First-principles data

We ran MS0 on Y2IrPdC in P4/mmm and found that its DOS near EF (about ±0.2 eV) is 0.399 states/eV per atom.

When Ta2Nb2MoP5 in P-6m2 is calculated with AM05, the DOS near EF (about ±0.2 eV) is 0.274 states/eV per atom.

When Ti6Si2C in P4/mmm is calculated with GGA-PBEsol, the DOS near EF (about ±0.2 eV) is 1.088 states/eV per atom, the VRH shear modulus G is 70.54 GPa, the E_VRH is 183.5 GPa, the second-order elastic constant C11 is 258.9 GPa, the second-order elastic constant C12 is 112.5 GPa and the second-order elastic constant C13 is 112.5 GPa.

When PbSc2RuO6 in R3 is calculated with r²SCAN+rVV10, the DOS near EF (about ±0.2 eV) is 0.146 states/eV per atom, the spin polarization near the Fermi level is -100 % and the highest spin moment of any atom is 1.268 μ_B.

We ran GGA-PBEsol on TiHg in Pmma (on the lattice of TiAu) and found that its DOS near EF (about ±0.2 eV) is 1.117 states/eV per atom and its average band velocity magnitude at EF is 2.569 10⁵ m/s.

When Ti5WGa2 in I4/mmm is calculated with r²SCAN+SOC (remark: doubtful: the average over energy may be far from the value at the Fermi level itself, and can even change the other way), the DOS near EF (about ±0.2 eV) is 1.119 states/eV per atom.

When V5Mo2 in I4/mmm is calculated with OFR2, the DOS near EF (about ±0.2 eV) is 1.248 states/eV per atom.

We ran SG4 on Pd2CuZn5 in I4/mmm and found that its DOS near EF (about ±0.2 eV) is 0.325 states/eV per atom.

When Mn2PtB2 in Cmmm is calculated with HSE, the DOS near EF (about ±0.2 eV) is 0.214 states/eV per atom, the spin polarization near the Fermi level is 12.80 % and the highest spin moment of any atom is 4.023 μ_B.

We ran r²SCAN on Nb2MoCo in P4/mmm (+3.6% uniaxial strain along [001], other dimensions held) and found that its DOS near EF (about ±0.2 eV) is 0.654 states/eV per atom, its average band velocity magnitude at EF is 3.744 10⁵ m/s, its spin polarization near the Fermi level is 48.44 %, its highest spin moment of any atom is 1.657 μ_B, its strain energy is 19.48 meV per atom and its stress along the uniaxial loading direction (positive for tension) is 10.49 GPa.

When WC-type NbN in P-6m2 (applied [11-20]–[0001] shear of +3.6%) is calculated with HSE, the DOS near EF (about ±0.2 eV) is 0.033 states/eV per atom, the strain energy is 10.64 meV per atom and the shear stress is 8.863 GPa.

We ran r²SCAN on Ta2NiIrPt2Zn2 in C222 (biaxially strained by +1.6% in the (001) plane, cell otherwise fixed) and found that its DOS near EF (about ±0.2 eV) is 0.604 states/eV per atom, its strain energy is 12.52 meV per atom and its mean in-plane stress σ∥ (positive = tensile) is 8.196 GPa.

We ran GGA-PBEsol on ZrVSb in I4/mmm and found that its DOS near EF (about ±0.2 eV) is 0.634 states/eV per atom, its VRH shear modulus G is 50.55 GPa, its E_VRH is 135.1 GPa, its second-order elastic constant C11 is 166.0 GPa, its second-order elastic constant C12 is 118.9 GPa and its second-order elastic constant C13 is 112.2 GPa.

When Ni3In2Ge in P6/mmm (on the lattice of Ni3In2Sn) is calculated with GGA-PBEsol, the DOS near EF (about ±0.2 eV) is 0.642 states/eV per atom and the highest spin moment of any atom is 0.000 μ_B.

We ran HSE on HfZrZnIn in P4mm and found that its DOS near EF (about ±0.2 eV) is 0.745 states/eV per atom and its average band velocity magnitude at EF is 3.384 10⁵ m/s.

When Pd3MgCu2 in P-3m1 (on the lattice of Pd3AgCu2) is calculated with GGA-PBEsol, the DOS near EF (about ±0.2 eV) is 0.443 states/eV per atom, the isotropically averaged Drude plasma energy is 6.440 eV, the unscreened plasma energy in the basal plane is 6.669 eV, the intraband plasma energy for polarisation parallel to the c axis is 5.955 eV, the orientation-averaged ρλ product is 9.027 10⁻¹⁶ Ω m² and the ρλ figure of merit for basal-plane transport is 7.923 10⁻¹⁶ Ω m².

We ran GGA-PBEsol on MoS3 in Imma (-1% biaxial strain parallel to (001)) and found that its DOS near EF (about ±0.2 eV) is 0.695 states/eV per atom, its strain energy is 1.904 meV per atom and its mean in-plane stress σ∥ (positive = tensile) is -1.626 GPa.

When Ti4PdHg in P4/mmm (on the lattice of Zr4PdHg) is calculated with GGA-PBEsol, the DOS near EF (about ±0.2 eV) is 1.052 states/eV per atom.

We ran optB88-vdW on Ba2IrCu in R3m and found that its DOS near EF (about ±0.2 eV) is 0.483 states/eV per atom.

We ran HSE12s on CaRh2TlGe in I4mm (at p = 5 GPa) and found that its DOS near EF (about ±0.2 eV) is 0.312 states/eV per atom.

We ran r²SCAN+rVV10 on SnPtS3Te in P3m1 and found that its DOS near EF (about ±0.2 eV) is 0.238 states/eV per atom.

When CaAg2Ge2 in I4/mmm (-2% axial strain in the [110] direction) is calculated with revTPSS, the DOS near EF (about ±0.2 eV) is 0.298 states/eV per atom.

We ran HSE on PtCu in Pm-3m and found that its DOS near EF (about ±0.2 eV) is 0.590 states/eV per atom and its average band velocity magnitude at EF is 5.102 10⁵ m/s.

We ran HSE on TaTi2W3 in P4/mmm and found that its DOS near EF (about ±0.2 eV) is 1.067 states/eV per atom.

When ZrNbAs in I4/mmm is calculated with GGA-PBEsol, the DOS near EF (about ±0.2 eV) is 0.539 states/eV per atom, the VRH shear modulus G is 59.73 GPa, the E_VRH is 159.7 GPa, the second-order elastic constant C11 is 197.1 GPa, the second-order elastic constant C12 is 169.4 GPa and the second-order elastic constant C13 is 105.8 GPa.

We ran HSE on YCdSi in P-62m and found that its DOS near EF (about ±0.2 eV) is 0.639 states/eV per atom.

We ran GGA-PBEsol on ScRuNiIn in F-43m and found that its DOS near EF (about ±0.2 eV) is 0.347 states/eV per atom, its average band velocity magnitude at EF is 3.720 10⁵ m/s, its VRH shear modulus G is 63.83 GPa, its E_VRH is 168.3 GPa, its second-order elastic constant C11 is 213.8 GPa and its second-order elastic constant C12 is 125.0 GPa.

We ran GGA-PBEsol on CaLu2S3 in P-3m1 and found that its DOS near EF (about ±0.2 eV) is 0.306 states/eV per atom.

We ran TM on HfIr2Cu in I4/mmm and found that its DOS near EF (about ±0.2 eV) is 0.767 states/eV per atom and its average band velocity magnitude at EF is 3.832 10⁵ m/s.

When Ag4SnSb in P4/mmm (biaxially strained by +1.5% in the (110) plane, cell otherwise fixed) is calculated with LDA, the DOS near EF (about ±0.2 eV) is 0.330 states/eV per atom, the strain energy is 6.611 meV per atom and the mean in-plane stress σ∥ (positive = tensile) is 3.524 GPa.

When RuCu8 in I4/mmm is calculated with GGA-PBEsol, the DOS near EF (about ±0.2 eV) is 0.684 states/eV per atom, the VRH shear modulus G is 54.41 GPa, the E_VRH is 148.4 GPa, the second-order elastic constant C11 is 285.7 GPa, the second-order elastic constant C12 is 96.96 GPa and the second-order elastic constant C13 is 165.6 GPa.

When ZnIn2O2Se2 in C2 is calculated with PBEsol+U, the DOS near EF (about ±0.2 eV) is 0.077 states/eV per atom.